Calculated properties

Calculations on lithium replacing palladium (Li_Pd) in Sr₂PdSn₃ [Fmmm] (sublattice concentration 1/4) with rSCAN (remark: doubtful: it includes the strain energy of another functional's geometry) yield an energy of substitution of 0.4 eV.

Calculations on a (110)-oriented slab of Co₂Pt (t_film ≈ 7 Å, surface ∥ parent {100}_cubic, outermost Co → Ni) with BEEF-vdW yield a work function of 5.3 eV.

With HSE06, we obtain for Zn5S3Te2 [R3m] a calculated largest spacing between adjacent energy levels near the Fermi level of 1.147 eV and a calculated energy of the lowest unoccupied state relative to the highest occupied state of 1.147 eV.

With r²SCAN, we obtain for GaAl3SbPAs2 [Amm2] a longitudinal acoustic velocity (polycrystalline average) of 5.718 km s⁻¹, a speed of sound (shear waves, polycrystal) of 3.302 km s⁻¹ and a θ_D from the mean sound velocity of 379.8 K.

Calculations on tungsten replacing tantalum (W_Ta) (site 4 of 5) in Ta₅NbC₃ [P3m1] (sublattice concentration 1/20) with HSE06 yield an energy of substitution of 1.1 eV.

With HSE06, we obtain for zirconium replacing titanium (Zr_Ti) in ordered TiPdIn₀.₅Ga₀.₅ [P6̄m2] (sublattice concentration 1/12) an average DOS within approximately ±0.4 eV of the Fermi level of 0.491 states/eV per atom.

Calculations on a (112̄0)-oriented ordered Ta₀.₅Nb₀.₅W₂ surface [P3̄m1] (d_slab = 9.0 Å) with SOGGA yield a work function of 4.7 eV.

Calculations on Cd substituting for Al in A15 Nb3Al [Pm-3n] (25% Cd) with PBEsol+DMFT yield a largest long-lived d-shell local moment in the paramagnetic state of 0.175 μB and an instantaneous d-shell moment (maximum over sites) of 1.752 μB.